Simulation summary

isolated Ni atom adsorbed on the basal plane of single-layer 1T-SnS2
functional: HSE06//r²SCAN+rVV10
remark: the same calculation in r2SCAN+rVV10 missed its lab check on barriers; the program warned about an electronic state; may depend on the cell and k-mesh; assumes that the spin changes freely along the path
adatom migration barrier for hopping in the most favourable direction: 1.169 eV

Rh adatom on Au(111)
functional: r²SCAN+rVV10
remark: this method missed its lab check on barriers; functionals disagree on its spin
adatom migration barrier for hopping in the most favourable direction: 0.106 eV

a single W adatom on Mo(110) with Au in a quarter of its top layer
functional: PBEsol
remark: not checked against measurements; the adatom is metastable, as it's lower once it enters or rearranges the surface; the added element's arrangement is assumed
adatom migration barrier for hopping in the most favourable direction: 1.506 eV
activation barrier for atomic exchange between the adatom and the surface layer: 0.924 eV

a single F adatom on bare RuO2(110)
functional: rev-vdW-DF2
remark: the same calculation in r2SCAN+rVV10 missed its lab check on barriers
adatom migration barrier for hopping in the most favourable direction: 0.938 eV
ΔE_hop, second easiest direction: 2.690 eV